According to PBEsol, Tl2Mg2S3 in R-3m, No. 166 has a formation enthalpy of -0.95 eV per atom. According to r²SCAN, Pr4Th3Ni3 in P6_3mc, No. 186 (remark: 4f moments left out) has a magnetic moment per atom of 0.00 μ_B/atom. At the r²SCAN level, BeSn2Si2O7 in P-42_1m, No. 113 shows a formation enthalpy of -2.38 eV per atom. According to r2SCAN+rVV10, Tl2CdTe4(001) in I-4, No. 82 has an ionization potential (IP) of 4.67 eV. At the r²SCAN level, Zr3SnO7 in Pmmn, No. 59 shows a bulk modulus B0 of 90 GPa. At the PET-MAD, on structures that it relaxed and DFT didn't level, the (001) surface of PbBi25MnThTe7Se11S3 in P1 (remark: on the Bi side of (001), nearest to Bi) shows an activation energy for dissociative chemisorption of H2O(g) (ML potential energies and geometries) of 2.54 eV, a ΔE‡(H2O* dissociation, MLIP//MLIP) of 2.66 eV and an ETS for H2O dissociation (relaxed and evaluated with an ML potential) of 2.54 eV. At the r2SCAN+rVV10 level, SrAs3 in C2/m, No. 12 shows a bulk modulus B0 of 45 GPa. At the r2SCAN+rVV10 level, Nb6PdZn in Pm-3, No. 200 shows a bulk modulus B0 of 185 GPa. According to r2SCAN+rVV10, Ba4MgTeO8 in Cmmm, No. 65 has a magnetic moment per atom of 0.00 μ_B/atom. According to r²SCAN, Ag2ZnF4 in Pbca, No. 61 has a volume of 13.5 Å^3/atom. At the r2SCAN+rVV10 level, EuCuSb in P63/mmc shows a volume of 24.1 Å^3/atom. According to HSE06, In3Al3SiS8 in P-1, No. 2 has a calculated minimum vertical gap between the valence and conduction bands of 2.45 eV.